- HfO₂ (Pca2₁), in-plane cell vectors of the polar phase's (011) plane scaled by -2% biaxial strain, own orientation of lowest energy: r²SCAN+rVV10 (remark: not checked against measurements) shortest edge of the pseudocubic cell 5.023 Å, middle edge of the pseudocubic cell 5.033 Å, longest edge of the pseudocubic cell 5.126 Å
- Al3Ti in I4/mmm, randomly placed Ti vacancies, D022 structure, 6.2 per 100 lattice sites, or 25% of the Ti sites: GGA-PBEsol root-mean-square displacement of the atoms from their lattice sites 0.07 Å, largest principal strain against the perfect crystal at equal volume (in any cell, uncertain by up to 2 points) 1.2 %
- alpha-Al2O3 in R-3c, B on O's site: DD-RSH-CAM zero phonon line (electron capture at charge +3) 5.07 eV, relaxation energy (electron capture at charge +3) 1.73 eV, mean phonon energy (electron capture at charge +3) 99 meV, lower bound on the Huang Rhys factor (electron capture at charge +3) 17.4, classical barrier to nonradiative capture (electron capture at charge +3) 1.62 eV, emission peak if radiative (electron capture at charge +3) 3.34 eV
- the gas-phase ion-pair formation e⁻ + FeCpCl(CO) → FeCpCl⁻ + CO⁺ + e⁻: r²SCAN-D4//ωB97X-D3(BJ) (remark: not checked against measurements; a ground state's spin is unsure) thermochemical threshold energy at 0 K 13.59 eV